When NiSnTeO6 in P-31c is calculated with r2SCAN+U, the principal EFG component Vzz at the Te site is 4.23 ×10²¹ V/m², the ηQ(Te) is 0.00, the principal EFG component Vzz at the O site is -12.1 ×10²¹ V/m², the ηQ(O) is 0.69, the abs(CQ) for O is 7.46 MHz and the highest pure quadrupole resonance frequency of oxygen is 2.08 MHz.
When NiMnSbO6 in No. 163 is calculated with r2SCAN+U, the principal EFG component Vzz at the Ni site is 0.26 ×10²¹ V/m², the ηQ(Ni) is 0.00, the abs(CQ) for Ni is 1.01 MHz, the highest pure quadrupole resonance frequency of nickel is 0.504 MHz, the principal EFG component Vzz at the Mn site is 0.99 ×10²¹ V/m² and the ηQ(Mn) is 0.00.
When EuFeP2O7 in P-1 is calculated with r2SCAN+U, the principal EFG component Vzz at the Eu site is 10.0 ×10²¹ V/m², the ηQ(Eu) is 0.83, the abs(CQ) for Eu is 219 MHz, the highest pure quadrupole resonance frequency of europium is 59.6 MHz, the principal EFG component Vzz at the Fe site is 14.2 ×10²¹ V/m² and the ηQ(Fe) is 0.29.
We ran r2SCAN+rVV10 on AlH5C6OCl2 in No. 2 and found that its principal EFG component Vzz at the Al site is 2.73 ×10²¹ V/m², its ηQ(Al) is 0.32, its abs(CQ) for Al is 9.69 MHz, its highest pure quadrupole resonance frequency of aluminum is 2.85 MHz, its principal EFG component Vzz at the O site is 13.0 ×10²¹ V/m² and its ηQ(O) is 0.56.